Simulation summary

Crystal; Theory; Remark; Interfacial cleavage energy [J m-2]; W_adh (upper limit 2 × metal surface energy) [J m-2]; Young contact angle θY [degrees]
lithium niobate-structured LiTaO₃(11−20) with a Rh(001) overlayer; r2SCAN+rVV10; this method failed a lab check: a work of adhesion's change between two substrates; 1.47; 1.47; 122